First-principles data

At the DFT-PBEsol level, Mg$_{4}$VPAs$_{6}$ [Cm] shows an E$_{f}$ of -0.17 eV/atom.
At the DFT-r2SCAN level, Ga5Al2SbAs6 [R3m] (+2% uniaxial strain along [11-20]) (remark: without LO-TO splitting) shows a highest optical phonon frequency at Γ of 376 cm^-1.